Calculated properties

## InGaZnO4 (amorphous, quench rate = 3 K/ps), O atom (neighbours Ga at 1.84 Å (which has 4 O), Ga at 1.85 Å (5 O), Zn at 2.04 Å (4 O)), defect-free, melt-quenched sample 4, broadened by 1 eV, energy scale aligned to the experimental peak of ZnO
r2SCAN with a full core hole results
remark: not checked against measurements; a learned potential made the glass
O K-edge absorption cross section at the 1st of 2 peaks: 1.40 Mb
O K-edge absorption cross section at the 2nd of 2 peaks: 1.27 Mb

## Fe-substituted m-phase ZrO2 (P21/c) with a Fe cation fraction of 6.25% and a compensating O-vacancy fraction of 1.56%, zero stress, one Zr30Fe2O63 special quasirandom structure (SQS)
DFT-LDA results
direction-averaged clamped-strain static permittivity: 20.1
smallest principal static relative permittivity, strain-clamped: 16.9
intermediate principal static κ at fixed strain: 20.8
highest principal component of the static clamped-strain permittivity: 22.5

## borophosphosilicate glass with three B and two P to 14 Si (modelled as Si28B6P4O75), one HF molecule, at one cell's lowest site, centred 2.08 Å from the nearest atom of the undisturbed glass, closest contact H to O 1.31 Å
PBE0-D3(BJ) on r2SCAN+rVV10 geometries results
remark: not checked against measurements; the glass is a bond-switching model; for the intact gas, which may also react with the glass
gas insertion energy E_ins (w.r.t. the free gas, negative for binding): -0.60 eV

## amorphous In-Ga-Zn-O (In:Ga:Zn = 2:1:1), H atom (of a hydroxyl; nearest O at 1.007 and 1.68 Å; its O has Ga at 1.87 Å (which has 4 O), In at 2.15 Å (4 O)) at an O vacancy holding two H (charge +2; as one H on metal and a hydroxyl; the missing O was bonded to 1 In, 1 Ga and 2 Zn; nearest metals In at 1.8 Å, Zn at 2.0 Å, Zn at 2.2 Å, Ga at 2.4 Å and Zn at 3.6 Å)
r2SCAN meta-GGA results
remark: such values missed their lab check, which had only other elements; a learned potential made the glass
quadrupolar coupling C_Q(²H): 0.177 MHz
asymmetry ηQ of the quadrupole coupling tensor: 0.12

## the aqueous cleavage of the W-O bond of WO2(OH)-OWO2OH (a cluster model of WO3) by water (helped by NH3), 3 further explicit waters, etchant at 1 mol/L, hydrolysis
ωB97M-V/C-PCM//B3LYP-D4 results
remark: this method missed its lab check; the change with temperature is unreliable; the metal has fewer neighbors than in many solids, so may react far more easily than its film; the metal may hold too few waters; ωB97M-V's barriers on metals are below measured ones; forms with a further bridge, which can be much lower, were left out
log10 k (Eyring, per bond, k in s⁻¹, 80 °C, 1 M etchant): 3.7

## amorphous In-Ga-Zn-O (In:Ga:Zn = 3:1:1), O atom (bonded to 3 In and 1 Zn at 2.03 to 2.27 Å), quenched structure 3, no defects
r2SCAN meta-GGA results
remark: such values missed their lab check; a learned potential made the glass
¹⁷O quadrupole coupling C_Q (eQV_zz/h): 3.26 MHz
asymmetry ηQ of the quadrupole coupling tensor: 0.61

## α-cristobalite SiO2(101) with 4.9 single silanols per nm², reaction O-TaCl4* + SiH4 → O-TaHCl3* + SiH3Cl (ligand swap with a co-reactant; following O-H* + TaCl5 → O-TaCl4* + HCl; the grafted Ta is bonded to one O and one OH of the surface), 1.63 nm² cell
transition-state theory on rev-vdW-DF2//r2SCAN+rVV10 results
remark: not checked against measurements
log10[k(300 °C)/s⁻¹], starting from the adsorbed state: 3.0
log10[k(400 °C)/s⁻¹], starting from the adsorbed state: 4.3

## Mg-substituted m-phase ZrO2 (P21/c) with a Mg cation fraction of 9.38% and a compensating O-vacancy fraction of 4.69%, zero stress, one Zr29Mg3O61 special quasirandom structure (SQS)
DFT (PBEsol) results
remark: not checked against measurements
shortest pseudocubic lattice parameter: 5.141 Å
length of the middle pseudocubic axis: 5.173 Å
longest cell edge in the pseudocubic setting: 5.290 Å

## gaseous 1-dimethylamino-2-propanol (Hdmap), C atom (bonded to 2 H, N and C), free molecule
r2SCAN+rVV10 results
distance from C to its nearest bonded H neighbour: 1.09 Å
d_max(C–H): 1.11 Å
bonded C–N distance: 1.46 Å
d(C–C): 1.52 Å

## uncovered (110) face of molybdenum, C atom (in C2H6Si; bonded to 3 H and Si, and to Mo of the surface) of the adsorbed product of the step SiMe3* → SiMe2* + Me* (earlier: SiMe3(NMe2) dissociates at its bond to NMe2), adsorption density 0.89 nm⁻²
r2SCAN on r2SCAN+rVV10 geometries results
remark: the product may have lower forms
C Bader charge (ground state): -0.66 e
net Bader charge of the core-ionized carbon atom, core-hole charge included: -1.38 e
adsorbate Bader electron gain in the core-hole state (overstates charge transfer): 0.71

## Pt(111) + 8.4 F nm⁻² (terrace), etch step *PtF3 + *F → PtF4(g) (the Pt is an adatom, and takes F from the terrace), 1.07 nm² slab cell
rev-vdW-DF2//r2SCAN+rVV10 results
remark: not checked against measurements; a higher saddle may lie on the way
energy barrier of the back reaction from the adsorbed products: 0.72 eV

## Al(CH3)3 adsorbed on CH3-precovered Ru(0001) with 5.9 CH3 per nm², slab cell with a surface area of 1.02 nm²
optB88-vdW//rev-vdW-DF2 results
remark: the same calculation in rev-vdW-DF2 missed its lab check on clean surfaces; the layer rearranges into a higher form than its reference, and a lower one may exist
adsorption energy, with more negative values meaning stronger binding: -1.25 eV

## non-crystalline ZrSiO4, reaction Zr-O + H2O → Zr-OH + H-O of one molecule with one Zr-O bond, initial state with the molecule next to one typical site: 2.12 Å bond, target Zr with 7 O neighbors, leaving O with 3 Zr neighbors, angles to the bond 109° and 132°
r2SCAN+rVV10 results
remark: a learned potential made the glass; other bonds change too
Bader charge on Zr at the site of attack: 2.70 e
AIM charge on the departing oxygen atom: -1.30 e
net atomic charge of the molecule's O from Bader analysis: -1.36 e
Bader charge on the transferred H atom: 0.67 e

## SiI2N(C(CH3)(NCH3))(CH3)* → Me-amd* + SiI2* on the Co/Si-terminated CoSi(100) surface, Me-amd: N,N'-dimethylacetamidinate
r2SCAN+rVV10//rev-vdW-DF2 results
remark: not checked against measurements; the slab's lower magnetic state isn't used
ΔrE for separately adsorbed species: -0.84 eV

## oxygen vacancy in amorphous indium–gallium–zinc oxide (In:Ga:Zn atomic ratio 1:3:6), 154-atom supercell, sample 6
HISS results
remark: a learned potential made the glass; not checked against measurements; corrected for the glass's own relaxation
percolation barrier for migration, referenced to the deepest site, charge +2: 1.38 eV

## OH-covered monoclinic HfO2(-111) (2.3 terminal OH nm⁻², 2.3 bridging OH nm⁻²), band of the antisymmetric Hf-O stretch of O bonded to two Hf (mixed with the skeletal bend at Hf bonded to seven O; one mode per cell) at the reacting site after the step O-H* + Hf(OMe)4 → O-Hf(OMe)3* + MeOH, 1.3 nm² per periodic cell
r2SCAN+rVV10 results
remark: the product may have lower forms
d_avg of the bonds involved in the stretching mode: 1.932 Å
Cartesian interatomic force constant along the bond: 20.9 eV/Å²
weight of the assigned motion in the band: 58 %